When a (010)-oriented ordered Sc<sub>0.8</sub>In<sub>0.2</sub>N surface (Immm) (4.5 Å thin film) is calculated with GGA-PBEsol, the electron affinity is 2.91 eV. When a sheet of ZrTiSnSe6 is calculated with DFT-LDA (remark: doubtful), the electron affinity is 5.55 eV. When Bi3AlO6 (R3) is calculated with GGA-PBE, the computed band gap is 2.33 eV. We ran PET-OMat-S (machine-learned potential) on Ni<sub>2</sub>BaPAs (I4mm) and found that its volume is 19.5 Å³ per atom. When MoNbS<sub>2</sub>Se<sub>2</sub> (P-6m2) is calculated with LDA (VWN) (remark: doubtful), the density of states within about 0.4 eV of the Fermi level is 0.422 states/eV per atom. We ran GGA-PBEsol on an As-on-Si substitution (As<sub>Si</sub>) (site 2 of 2) in Ge<sub>5</sub>Si (P3m1) (site fraction 1/6) (remark: doubtful) and found that its net spin moment of the cell is 0.341 μB and its largest spin moment on one atom is 0.024 μB. We ran PBE+D3(BJ) on a neutral S vacancy (V<sub>S</sub>) in HgPbSTe (R3m) (supercell size: 32 atoms, reference: pure elements) (remark: doubtful: it includes the strain energy of another functional's geometry) and found that its formation energy is 1.21 eV. When the (001) surface of rock-salt PbTe (Fm-3m) (19.3 Å film) is calculated with HSE06@PBE, the ionization potential is 4.83 eV. In the lab, PbTe (Fm-3m) shows an ionisation energy of 5 eV (sum of gap and electron affinity). When MoSiO<sub>4</sub> (Cmmm) is calculated with GGA-PBE, the density of states within about 0.4 eV of the Fermi level is 0.338 states/eV per atom. When the titanium tin sulfide TiSnS<sub>4</sub> (Imma) is calculated with GGA-PBEsol, the volume is 21.2 Å³ per atom. When Nb substituting for Ta in TaWS4 (P-6m2) (under +1% of biaxial strain in the (0001) plane, 1 in 4) is calculated with PBE+D3(BJ), the substitution energy is -0.01 eV. When Sr substituting for La in LaYO3 (P-3m1) (1 in 6) is calculated with DFT-LDA, the net spin moment of the cell is 1 μB and the largest spin moment on one atom is 0.151 μB. We ran r²SCAN on the (100) surface of AgCuIn4 (I422) (6.8 Å film) and found that its work function is 4.25 eV. We ran DFT-LDA on the (11-20) surface of CuPt-ordered InGaP2 (R3m) (6.0 Å film) and found that its electron affinity is 5.01 eV. When a neutral B vacancy (V<sub>B</sub>) (site 1 of 2) in cobalt nickel boride CoNiB<sub>2</sub> (Amm2) (24-atom supercell) is calculated with GGA-PBE, the largest shift of a host atom is 0.106 Å. When the (101) facet of CuO (cupric oxide) (P4<sub>2</sub>/mmc) (10.3 Å thin film) is calculated with RPBE, the work function is 5.33 eV. In the lab, CuO (C2/c) shows a work function of 5.34 eV (photoemission).